First-principles data

PBEsol+D3(BJ) run on Na5HBr3F in Cm, monoclinic finished: formation energy per atom = -1.73 eV atom⁻¹
r2SCAN run on ScTaC2 in R-3m, rhombohedral finished: formation energy per atom = -0.89 eV atom⁻¹
r2SCAN run on Ba5Bi2OTe in P4/mmm, tetragonal finished: formation energy per atom = -1.77 eV atom⁻¹
SevenNet-l3i5 (machine-learned potential) run on LiAg4Br5 in I4/m, tetragonal finished: formation energy per atom = -0.63 eV atom⁻¹